Simulation summary

Ba2LaSbO6 (Fm-3m, No. 225) | LC-ωPBE | theoretical band gap: 11.41 eV
MnRhP (P-62m, No. 189) | r2SCAN | elastic constant C13: 110.5 GPa | elastic constant C33: 230.6 GPa | elastic constant C44: 83.07 GPa | largest spin moment on one atom: 3.634 μB | Poisson's ratio (Hill average): 0.301 | longitudinal speed of sound in a polycrystal: 5.841 km/s